Q: What does mTASK give for a neutral Se vacancy in HfZr2S4Se2 in P-3m1 (63-atom cell) (remark: doubtful)?
A: The net spin magnetization integrated over the cell is 1.933 μ_B.